Within PBEsol+DMFT, substitutional Ti on the Nb site (TiNb) (site 1 of 2) in HfNb3C4 [Cmmm, orthorhombic] (on 1 of 12 sublattice sites) is found to have a highest long-lived on-site d-electron moment in the paramagnetic (PM) phase of 0.075 μ_B and a largest instantaneous d-shell magnetic moment of 1.651 μ_B.

A neutral Co vacancy defect (VCo) in Co3Cu3S8 [R-3m, rhombohedral] (periodic cell with 28 atoms) was studied in PBEsol+DMFT, where its highest long-lived on-site d-electron moment in the paramagnetic (PM) phase equals 0.139 μ_B and its largest instantaneous d-shell magnetic moment equals 1.363 μ_B.

Substitutional Si on the Sb site (SiSb) in LaNiSb [P63/mmc, hexagonal] (on 1 of 8 sublattice sites) was studied in PBEsol+DMFT, where its highest long-lived on-site d-electron moment in the paramagnetic (PM) phase equals 0.073 μ_B and its largest instantaneous d-shell magnetic moment equals 0.985 μ_B.

Within PBEsol+DMFT, substitutional Si on the Ge site (SiGe) in Ni5SnGe [P4/mmm, tetragonal] (on 1 of 4 sublattice sites) is found to have a highest long-lived on-site d-electron moment in the paramagnetic (PM) phase of 0.032 μ_B and a largest instantaneous d-shell magnetic moment of 0.977 μ_B.